DFT results

| Crystal | Functional | Remark | Result |
|---|---|---|---|
| non-crystalline Si$_{0.67}$Zr$_{0.18}$Al$_{0.15}$O$_{1.925}$ | r2SCAN+rVV10 | a learned potential made the glass | specific heat capacity in the harmonic approximation at 500 K 0.840 J/g·K; specific heat capacity in the harmonic approximation at 600 K 0.890 J/g·K |
| non-crystalline Si$_{0.57}$Al$_{0.26}$Zr$_{0.11}$B$_{0.06}$O$_{x}$N$_{y}$ (N/(N+O) = 0.45) | r2SCAN+rVV10 | a learned potential made the glass | specific heat capacity in the harmonic approximation at 500 K 0.881 J/g·K; specific heat capacity in the harmonic approximation at 600 K 0.938 J/g·K |
| a-Ni$_{22}$Zr$_{78}$ | r²SCAN | a learned potential made the glass | specific heat capacity in the harmonic approximation at 100 K 0.215 J/g·K; specific heat capacity in the harmonic approximation at 150 K 0.255 J/g·K; specific heat capacity in the harmonic approximation at 200 K 0.272 J/g·K; specific heat capacity in the harmonic approximation at 250 K 0.280 J/g·K; specific heat capacity in the harmonic approximation at room temperature 0.285 J/g·K; specific heat capacity in the harmonic approximation at 400 K 0.290 J/g·K |
| amorphous Fe55B25Co20 | r²SCAN | a learned potential made the glass | specific heat capacity in the harmonic approximation at 100 K 0.230 J/g·K; specific heat capacity in the harmonic approximation at 150 K 0.331 J/g·K; specific heat capacity in the harmonic approximation at 200 K 0.393 J/g·K; specific heat capacity in the harmonic approximation at 250 K 0.434 J/g·K; specific heat capacity in the harmonic approximation at room temperature 0.462 J/g·K; specific heat capacity in the harmonic approximation at 400 K 0.494 J/g·K |